Calculated properties

OFR2 gives MnV3Cr3Ru [Pmmm] (remark: doubtful: the cell and its end members may not have kept one structure) a ΔH_mix relative to V4Cr3Ru (Pmmm) and Mn4Cr3Ru (Pmmm) of -15.80 meV per atom.